Simulation summary

orthorhombic Be2SiS4 in No. 31 by r²SCAN => mass density 2.39 g/cm³, atomization energy per atom 4.42 eV atom⁻¹
trigonal Ge2SiH in No. 147 by r2SCAN+rVV10 => mass density 4.01 g/cm³
VMnGe in F-43m by r²SCAN => mass density 6.08 g/cm³, formation energy with respect to competing phases 250 meV atom⁻¹, atomization energy per atom 3.98 eV atom⁻¹, Fermi-level density of states 0.57 per eV per atom
orthorhombic WOsPt in No. 40 by r²SCAN => mass density 21.15 g/cm³, atomization energy per atom 7.39 eV atom⁻¹, Fermi-level density of states 0.393 per eV per atom
tetragonal LiSn in No. 123 by r²SCAN => mass density 5.04 g/cm³, formation energy with respect to competing phases -17 meV atom⁻¹, atomization energy per atom 2.74 eV atom⁻¹, Fermi-level density of states 0.30 per eV per atom
hexagonal LaGa2 in No. 191 by r2SCAN+rVV10 => mass density 6.52 g/cm³, formation energy with respect to competing phases -72 meV atom⁻¹, atomization energy per atom 4.26 eV atom⁻¹, Fermi-level density of states 0.45 per eV per atom
rhombohedral AuPH2 in No. 155 by r2SCAN+rVV10 => mass density 4.98 g/cm³, formation energy with respect to competing phases 49 meV atom⁻¹, atomization energy per atom 3.03 eV atom⁻¹
monoclinic KNbB2O6 in No. 8 by optB86b-vdW => mass density 2.99 g/cm³, formation energy with respect to competing phases 32 meV atom⁻¹
hexagonal YPbH in No. 187 by r²SCAN => mass density 8.15 g/cm³, formation energy with respect to competing phases -8 meV atom⁻¹, atomization energy per atom 3.75 eV atom⁻¹, Fermi-level density of states 0.222 per eV per atom
NdInS2 in Fd-3m by r2SCAN+rVV10 => mass density 4.95 g/cm³, formation energy with respect to competing phases 152 meV atom⁻¹
tetragonal BaZnF4 in No. 88 by r²SCAN => mass density 4.64 g/cm³, formation energy with respect to competing phases 47 meV atom⁻¹, atomization energy per atom 4.53 eV atom⁻¹
LiClF2 in I-42d by r2SCAN+rVV10 => mass density 2.26 g/cm³, formation energy with respect to competing phases 97 meV atom⁻¹, atomization energy per atom 2.96 eV atom⁻¹
NaOsAlH6 in P312 by r2SCAN+rVV10 => mass density 4.64 g/cm³, formation energy with respect to competing phases -4 meV atom⁻¹, atomization energy per atom 3.30 eV atom⁻¹
triclinic Li3BiBrCl5 in No. 1 by GGA-PBEsol => mass density 3.67 g/cm³
tetragonal Ba2HfO4 in No. 139 by r²SCAN => mass density 7.34 g/cm³, formation energy with respect to competing phases -10 meV atom⁻¹, atomization energy per atom 6.54 eV atom⁻¹
Li2BaSrF6 in Fm-3m by r²SCAN => mass density 4.92 g/cm³, formation energy with respect to competing phases 34 meV atom⁻¹, atomization energy per atom 5.00 eV atom⁻¹